DFT results

Within r²SCAN+rVV10, TlDyS2 (R-3m) is found to have a heat of formation of -1.74 eV/atom.

G-phase Sc$_{6}$Ni$_{7}$Al$_{16}$ was studied in r2SCAN, where its heat of formation equals -0.64 eV/atom.

TlFeCl5 (P-1) was studied in r²SCAN+U+rVV10, where its heat of formation equals -0.96 eV/atom.

Within r²SCAN+rVV10, CsLiCuBr4 (P-1) is found to have a heat of formation of -1.25 eV/atom.

Within r2SCAN, La$_{5}$RhIr$_{2}$ (No. 63) is found to have a heat of formation of -0.65 eV/atom.

Within r²SCAN+U, YCu3Ni4O12 (Im-3) is found to have a heat of formation of -1.27 eV/atom.

As$_{2}$P (No. 1) was studied in r2SCAN, where its heat of formation equals 0.06 eV/atom.

Within r2SCAN, RhPdAgSn (No. 216) is found to have a heat of formation of -0.30 eV/atom.